Cd3IrO6 in Ia-3 | r2SCAN meta-GGA | magnetization M 0.00 μ_B/atom